PBEsol run on Mg-doped wurtzite ZnO with Mg on 25% of cation sites, zero pressure, single Zn₃₆Mg₁₂O₄₈ SQS realization, uniform (no nucleation or domain walls) switching through the layered hexagonal structure (remark: not checked against measurements) finished: ferroelectric switching barrier = 74.2 meV per formula unit, energy of the polarization-reversed state with respect to the starting state, for a fixed dopant arrangement = 0.0 meV per formula unit
HSE06 on r2SCAN+rVV10 geometries run on Hf₀.₅Zr₀.₅O₂:Al (Pca2₁, 6.25% cation-site substitution, 1.56% of O sites vacant for charge balance), (111)-oriented film at +2% epitaxial strain, biaxial, one Hf₁₅Zr₁₅Al₂O₆₃ special quasirandom structure, uniform switching in which polar layers become spacers and vice versa (remark: not checked against measurements; the saddle didn't fully converge; the band's highest image may be no saddle; may be too low, as this method's own top may lie elsewhere; another path to the same state is lower) finished: ferroelectric switching barrier = 36.5 meV per formula unit
r2SCAN run on Pca2₁ HfO₂ with 25% Zr on the cation sites, stress-free, single Hf₂₄Zr₈O₆₄ special quasirandom structure, lowest-barrier path found without constraints for polarization reversal in 32 formula units (remark: not checked against measurements) finished: ferroelectric switching barrier = 63.9 meV per formula unit
HSE06 on r2SCAN+rVV10 geometries run on polar orthorhombic ZrO₂ with both Ge substitution (6.25% of cation sites) and uncompensated O-site vacancies (3.12% of O sites), zero stress, single Zr₃₀Ge₂O₆₂ SQS cell, homogeneous polarization switching with polar and spacer layers interchanged (remark: not checked against measurements) finished: ferroelectric switching barrier = 46.2 meV per formula unit
r2SCAN+rVV10 run on HfO₂:Sc (Pca2₁, 12.5% cation-site substitution, 3.12% of O sites vacant for charge balance), 0 GPa, one Hf₂₈Sc₄O₆₂ quasirandom supercell, spatially uniform +P to −P switching, tetragonal pathway (remark: not checked against measurements) finished: ferroelectric switching barrier = 58.2 meV per formula unit, energy of the polarization-reversed state with respect to the starting state, for a fixed dopant arrangement = 23.6 meV per formula unit, ½ΔP on switching, c-axis component = 43.2 μC/cm²
PBEsol run on polar orthorhombic (Pca21) Hf0.5Zr0.5O2 with Yb on 12.5% of the cation sites and compensating vacancies on 3.12% of the O sites, stress-free, one quasi-random Hf14Zr14Yb4O62 cell, lowest unconstrained path found for polarization reversal in 32 formula units (remark: not checked against measurements) finished: ferroelectric switching barrier = 37.6 meV per formula unit
r2SCAN run on HfO₂:Yb (Pca2₁, 12.5% cation-site substitution, 3.12% of O sites vacant for charge balance), stress-free, single Hf₂₈Yb₄O₆₂ special quasirandom structure, lowest-barrier path found without constraints for polarization reversal in 32 formula units (remark: not checked against measurements) finished: ferroelectric switching barrier = 34.5 meV per formula unit
r2SCAN run on wurtzite GaN with In on 33.3% of the cation sites, (0001) film at -1% biaxial strain, one quasi-random Ga32In16N48 cell, uniform polarization reversal through the layered hexagonal structure (remark: not checked against measurements) finished: ferroelectric switching barrier = 552.0 meV per formula unit, energy of the polarization-reversed state with respect to the starting state, for a fixed dopant arrangement = 0.2 meV per formula unit, ½ΔP on switching, c-axis component = 127.4 μC/cm²
LDA run on Y-doped wurtzite Al₀.₇₅Sc₀.₂₅N with Y on 16.7% of cation sites, stress-free, single Al₂₈Sc₁₂Y₈N₄₈ special quasirandom structure, lowest-barrier path found without constraints for polarization reversal in 48 formula units (remark: not checked against measurements) finished: ferroelectric switching barrier = 42.7 meV per formula unit
PBEsol run on polar Pca2₁ Hf₀.₅Zr₀.₅O₂ with cation-site fractions of 12.5% Gd and 12.5% Nb, stress-free, single Hf₁₂Zr₁₂Gd₄Nb₄O₆₄ special quasirandom structure, lowest-barrier path found without constraints for polarization reversal in 32 formula units (remark: not checked against measurements) finished: ferroelectric switching barrier = 16.5 meV per formula unit
r2SCAN run on wurtzite GaN with Sc on 8.33% of the cation sites, (0001) film at +2% biaxial strain, one quasi-random Ga44Sc4N48 cell, uniform polarization reversal through the layered hexagonal structure (remark: not checked against measurements) finished: ferroelectric switching barrier = 415.7 meV per formula unit, energy of the polarization-reversed state with respect to the starting state, for a fixed dopant arrangement = 0.0 meV per formula unit
LDA run on Gd-doped wurtzite AlN with Gd on 16.7% of cation sites, Al₄₀Gd₈N₄₈ SQS (one configuration), (0001) film strained biaxially by +3%, homogeneous +P to -P or reverse switching through the layered hexagonal structure (remark: not checked against measurements) finished: ferroelectric switching barrier = 218.9 meV per formula unit, energy of the polarization-reversed state with respect to the starting state, for a fixed dopant arrangement = 3.7 meV per formula unit
LDA run on Pca2₁ HfO₂ with 6.25% Ti on the cation sites, Hf₃₀Ti₂O₆₄ SQS (one configuration), (001) film strained biaxially by -1%, collective polarization reversal, o-t-o path (remark: not checked against measurements) finished: ferroelectric switching barrier = 83.9 meV per formula unit, energy of the polarization-reversed state with respect to the starting state, for a fixed dopant arrangement = 2.0 meV per formula unit, ½ΔP on switching, c-axis component = 60.6 μC/cm²
LDA run on Hf₀.₅Zr₀.₅O₂:La (Pca2₁, 6.25% cation-site substitution, 1.56% of O sites vacant for charge balance), (001)-oriented film at +1% epitaxial strain, biaxial, one Hf₁₅Zr₁₅La₂O₆₃ special quasirandom structure, uniform switching in which polar layers become spacers and vice versa (remark: not checked against measurements) finished: ferroelectric switching barrier = 40.0 meV per formula unit, energy of the polarization-reversed state with respect to the starting state, for a fixed dopant arrangement = 22.9 meV per formula unit, ½ΔP on switching, c-axis component = 41.7 μC/cm²
LDA run on polar Pca2₁ orthorhombic HfO₂, biaxial strain -1% in the (111) film plane, domain-wall-free switching through Pbcm with oxygen anions penetrating the cation planes (remark: not checked against measurements) finished: ferroelectric switching barrier = 162.9 meV per formula unit, ½ΔP on switching, c-axis component = 66.5 μC/cm²
r2SCAN run on La–Sc co-doped polar o-phase HfO₂ (Pca2_1) with La on 6.25% and Sc on 6.25% of cation sites, compensated by vacancies on 3.12% of O sites, zero stress, single Hf₂₈La₂Sc₂O₆₂ SQS cell, homogeneous polarization switching with polar and spacer layers interchanged (remark: not checked against measurements) finished: ferroelectric switching barrier = 62.7 meV per formula unit, energy of the polarization-reversed state with respect to the starting state, for a fixed dopant arrangement = 20.8 meV per formula unit, ½ΔP on switching, c-axis component = 42.6 μC/cm²
HSE06 on r2SCAN+rVV10 geometries run on Hf₀.₅Zr₀.₅O₂:Ca (Pca2₁, 6.25% cation-site substitution, 3.12% of O sites vacant for charge balance), stress-free, single Hf₁₅Zr₁₅Ca₂O₆₂ special quasirandom structure, lowest-barrier path found without constraints for polarization reversal in 32 formula units (remark: not checked against measurements) finished: ferroelectric switching barrier = 37.7 meV per formula unit
HSE06 on r2SCAN+rVV10 geometries run on Lu-doped wurtzite Ga₀.₇₅Sc₀.₂₅N with Lu on 16.7% of cation sites, zero pressure, single Ga₂₈Sc₁₂Lu₈N₄₈ SQS realization, uniform (no nucleation or domain walls) switching through the layered hexagonal structure (remark: not checked against measurements) finished: ferroelectric switching barrier = 164.0 meV per formula unit
LDA run on wurtzite Al0.75Sc0.25N with B on 8.33% of the cation sites, (0001) film at -3% biaxial strain, one quasi-random Al32Sc12B4N48 cell, uniform polarization reversal through the layered hexagonal structure (remark: not checked against measurements) finished: ferroelectric switching barrier = 318.2 meV per formula unit, energy of the polarization-reversed state with respect to the starting state, for a fixed dopant arrangement = -19.1 meV per formula unit
PBEsol run on Pca2₁ HfO₂ with 18.8% Ti on the cation sites, stress-free, single Hf₂₆Ti₆O₆₄ special quasirandom structure, lowest-barrier path found without constraints for polarization reversal in 32 formula units (remark: not checked against measurements; the saddle is unconfirmed) finished: ferroelectric switching barrier = 31.8 meV per formula unit
HSE06 on r2SCAN+rVV10 geometries run on polar orthorhombic (Pca21) HfO2 with N on 6.25% of the anion sites and compensating vacancies on 3.12% of the O sites, stress-free, Hf32O58N4 cell, uniform polarization reversal through the tetragonal structure (remark: not checked against measurements; the tetragonal structure is distorted) finished: ferroelectric switching barrier = 31.2 meV per formula unit
HSE06 on r2SCAN+rVV10 geometries run on polar Pca2₁ Hf₀.₅Zr₀.₅O₂ with cation-site fractions of 3.12% Lu and 3.12% Ta, σ = 0, Hf₁₅Zr₁₅LuTaO₆₄ SQS (one configuration), homogeneous P reversal through Pbcm, O anions traversing the metal planes (remark: not checked against measurements) finished: ferroelectric switching barrier = 181.1 meV per formula unit
r2SCAN+rVV10 run on Zn/Hf co-substituted wurtzite GaN with cation-site fractions of 8.33% Zn and 8.33% Hf, zero pressure, single Ga₄₀Zn₄Hf₄N₄₈ SQS realization, uniform (no nucleation or domain walls) switching through the layered hexagonal structure (remark: not checked against measurements) finished: ferroelectric switching barrier = 363.5 meV per formula unit, energy of the polarization-reversed state with respect to the starting state, for a fixed dopant arrangement = 1.0 meV per formula unit, ½ΔP on switching, c-axis component = 127.5 μC/cm²
HSE06 on r2SCAN+rVV10 geometries run on HfO₂:Ni (Pca2₁, 9.38% cation-site substitution, 4.69% of O sites vacant for charge balance), stress-free, single Hf₂₉Ni₃O₆₁ special quasirandom structure, lowest-barrier path found without constraints for polarization reversal in 32 formula units (remark: not checked against measurements; its saddle is one of uniform reversal) finished: ferroelectric switching barrier = 29.5 meV per formula unit
r2SCAN+rVV10 run on Mg/Ta co-substituted wurtzite AlN with cation-site fractions of 8.33% Mg and 4.17% Ta, zero pressure, single Al₄₂Mg₄Ta₂N₄₈ SQS realization, uniform (no nucleation or domain walls) switching through the layered hexagonal structure (remark: not checked against measurements) finished: ferroelectric switching barrier = 174.4 meV per formula unit, energy of the polarization-reversed state with respect to the starting state, for a fixed dopant arrangement = 3.5 meV per formula unit, ½ΔP on switching, c-axis component = 130.1 μC/cm²
HSE06 on r2SCAN+rVV10 geometries run on In-doped wurtzite Al₀.₆₇Sc₀.₃₃N with In on 8.33% of cation sites, stress-free, single Al₂₈Sc₁₆In₄N₄₈ special quasirandom structure, lowest-barrier path found without constraints for polarization reversal in 48 formula units (remark: not checked against measurements) finished: ferroelectric switching barrier = 64.4 meV per formula unit
HSE06 on r2SCAN+rVV10 geometries run on polar orthorhombic (Pca21) HfO2 with Sm on 6.25% of the cation sites and compensating vacancies on 1.56% of the O sites, stress-free, one quasi-random Hf30Sm2O63 cell, lowest unconstrained path found for polarization reversal in 32 formula units (remark: not checked against measurements) finished: ferroelectric switching barrier = 59.5 meV per formula unit
LDA run on Gd-doped wurtzite GaN with Gd on 33.3% of cation sites, stress-free, single Ga₃₂Gd₁₆N₄₈ special quasirandom structure, lowest-barrier path found without constraints for polarization reversal in 48 formula units (remark: not checked against measurements) finished: ferroelectric switching barrier = 52.9 meV per formula unit
r2SCAN+rVV10 run on ZrO₂:Sc (Pca2₁, 6.25% cation-site substitution, 1.56% of O sites vacant for charge balance), Zr₃₀Sc₂O₆₃ SQS (one configuration), (001) film strained biaxially by -3%, collective polarization reversal, o-t-o path (remark: not checked against measurements) finished: ferroelectric switching barrier = 32.3 meV per formula unit, energy of the polarization-reversed state with respect to the starting state, for a fixed dopant arrangement = 5.4 meV per formula unit, ½ΔP on switching, c-axis component = 58.9 μC/cm²
HSE06 on r2SCAN+rVV10 geometries run on polar orthorhombic (Pca21) Hf0.5Zr0.5O2 with Si on 6.25% of the cation sites, (001) film at -3% biaxial strain, one quasi-random Hf15Zr15Si2O64 cell, uniform polarization reversal with the polar and spacer layers swapping roles (remark: not checked against measurements) finished: ferroelectric switching barrier = 66.3 meV per formula unit
LDA run on wurtzite GaN in which Zn replaces 8.33% of the cations and O replaces 8.33% of the anions, stress-free, single Ga₄₄Zn₄N₄₄O₄ special quasirandom structure, lowest-barrier path found without constraints for polarization reversal in 48 formula units (remark: not checked against measurements) finished: ferroelectric switching barrier = 113.7 meV per formula unit
r2SCAN+rVV10 run on Pca2₁ Hf₀.₅Zr₀.₅O₂ with 6.25% Ce on the cation sites, Hf₁₅Zr₁₅Ce₂O₆₄ SQS (one configuration), (001) film strained biaxially by +1%, collective polarization reversal, o-t-o path (remark: not checked against measurements; the tetragonal structure is no minimum here, so the path may pass by others) finished: ferroelectric switching barrier = 54.4 meV per formula unit, energy of the polarization-reversed state with respect to the starting state, for a fixed dopant arrangement = 3.0 meV per formula unit, ½ΔP on switching, c-axis component = 47.9 μC/cm²